DFT results

Task: estimate the r2SCAN+rVV10 result for a ZrSSe-on-SnSe2 heterobilayer at a fractional upper-layer shift of 5/6 of the long unit-cell diagonal from the AbC CbA registry, ZrSSe ordered S-Zr-Se bottom to top (bottom-up stacking notation with anions in capitals, lattice-matched by strain, the AbC AcB registry lies at 1/3) (remark: not checked against measurements).
Answer: total energy minus that of the AbC AcB-stacked structure 35.62 meV per unit cell, interlayer spacing d (between the facing atomic planes) 3.437 Å and electrostatic potential difference (vacuum above minus vacuum below) -146.1 mV

Q: What does rev-vdW-DF2 give for Al(CH3)ClI* → Al(CH3)I* + Cl*, Al/Cu-terminated η2-CuAl(001), axes b < c < a (remark: this method puts whole depositions too far uphill)?
A: The energy of reaction with all species adsorbed separately is 0.22 eV.

Task: estimate the RPBE//rev-vdW-DF2 result for the elementary step SiCl(CH3)3* + * → SiCl(CH3)2* + CH3* on W(110) (remark: the path may rise further; a lower path, on which other bonds change too, may exist; only an estimate, as no saddle converged; further bonds break past the saddle).
Answer: apparent activation energy relative to the gas-phase reactant 1.31 eV

Task: estimate the rev-vdW-DF2 result for the elementary step chd* → cyclo[CH2CHCHCHCHCH]* + H* on Mo(110) with coadsorbed O at 10.7 per nm² (1.12 nm² cell, chd: 1,3-cyclohexadiene) (remark: this method missed its lab check on clean surfaces' barriers; the layer has a lower arrangement that the search missed; the layer rearranges into a higher form than its reference, and a lower one may exist).
Answer: ΔΔE_TS (covered − clean, each vs. gas phase) 0.66 eV

Q: What does DFT (r2SCAN) give for substitutional germanium adjacent to substitutional beryllium in cubic diamond (C) (energetically preferred configuration in each charge state) (remark: the pair may not be bound)?
A: The relaxation volume in charge state -2 with the Fermi level at the valence band maximum is 14.5 Å3, the charge-state -2 relaxation volume, Fermi level pinned to the conduction band edge is 12.9 Å3, the linear strain dependence of the formation energy under in-plane biaxial tension on (001), defect charge -2, Fermi level pinned at the valence band edge is -729 meV/%, the minimum ∂E_form/∂ε over orientations, uniaxial tension along [110] with lateral relaxation, charge state -2, Fermi level at Ev is -372 meV/% and the max. dE_f/dε over orientations (uniaxial stress ∥ [110], tensile ε > 0, q = -2, EF = E_VBM) is -347 meV/%.

Q: What does r2SCAN molecular dynamics give for the recoil ejection of HfCl from the surface of amorphous HfO2 with 6.7 OH per nm², then modified (added HCl: 0.8 per nm²) (centre-of-mass kick of 20.41 eV on HfCl along the outward normal, anchored by 6 Hf-O bonds, Hf 3.26 Å under the highest atom, 1.19 nm² cell, 0 K, one trajectory, fragment defined as the kicked atoms plus attached ligands, excluding any that came off) (remark: may be off, as the trajectory didn't conserve energy well; a learned potential made the glass)?
A: The magnetic moment within the departing fragment's atomic spheres at 328.33 fs is 0.00 Bohr magnetons.

Task: estimate the DFT (r2SCAN) result for an In atom (bonded to 6 O; 3.89 Å from the defect) at interstitial H (charge -1; as H on metal; nearest metals Zn at 1.6 Å, Zn at 1.7 Å, Zn at 3.2 Å, Zn at 3.2 Å and Zn at 3.2 Å) in indium zinc oxide (amorphous, 1 In per 2 Zn) (remark: not checked against measurements; a learned potential made the glass; usually not the lowest form at this charge; without the cell's charged background, about 0.2 eV higher per unit of positive charge; with the core hole its sign may differ).
Answer: In 1s BE shift (initial state only) vs. mean In BE of the defect-free film -0.25 eV and In 1s BE shift (initial state only, same atom, defective minus pristine) 0.02 eV

Task: estimate the DD-PBE0 on HSE06 geometries result for nickel on the yttrium site in cubic Y2O3 (charge 0, spin 1/2, on the Y site with 6 O at a mean 2.28 Å, about Ci symmetry, nucleus: Y with 6 O at 2.24 to 2.33 Å, 3.96 Å from the atom with the most spin, mean of 2 alike) (remark: hardly checked against measurements for such a metal; the isotropic part lacks core polarization).
Answer: A_iso(⁸⁹Y) 0.71 MHz and ⁸⁹Y dipolar hyperfine coupling constant T (A∥ = A_iso + 2T) 0.33 MHz

Q: What does r2SCAN+rVV10 give for F_1 on Mg(0001) (remark: this method missed its lab check on barriers)?
A: The hopping diffusion barrier E_hop along the lowest-barrier direction is 0.291 eV.

Q: What does PBE0-D3(BJ)//ωB97X-D3(BJ) give for the gas-phase protolysis W(NH2)Br4 + NH3 → W(NH2)2Br3 + HBr (remark: the same calculation in ωB97M-V missed its lab check on transition metals' reaction enthalpies; strong spin-orbit coupling is left out)?
A: The reaction enthalpy ΔHr (298 K) is 20.2 kJ/mol.

Task: estimate the r2SCAN+rVV10 with HSE06 band edges result for interstitial Cu in h-BN in P63/mmc (remark: a lower state may be missing).
Answer: ZPL for capture of a valence-band hole (initial charge state 0) 4.13 eV, structural relaxation energy after a defect of charge 0 captures a hole 1.15 eV, ⟨ħω⟩ (h⁺ capture, initial q = 0) 85 meV, classical barrier for nonradiative hole capture in charge state 0 1.93 eV and emission FWHM at room temperature for hole capture in charge state 0 0.77 eV

Q: What does DFT (r2SCAN) give for zinc on the hafnium site in zircon-type HfSiO4 (M_tot = 1 μ_B at q = -1, M_tot = 0 μ_B at q = -2) (remark: one charge is never the lowest (negative U); less sure for a partly filled level; such energies were too low in their lab check)?
A: The vertical PL energy, conduction band electron captured by the defect at q = -1 is 4.94 eV and the Franck-Condon photoionization energy for hole release from charge -1 is 1.06 eV.